Computed values

Formula, Symmetry, Case, Theory, Theoretical largest E_g near the Fermi energy [eV], Theoretical energy of the lowest unoccupied state relative to the highest occupied state [eV]
ordered WSe1.5Te0.5, Cm, -, LDA, 0.905, 0.905
Mo2WS6, Cm, "neutral vacancy on the sulfur sublattice (site 4 of 6), 27-atom cell", HSE06@PBE, 0.916, 0.916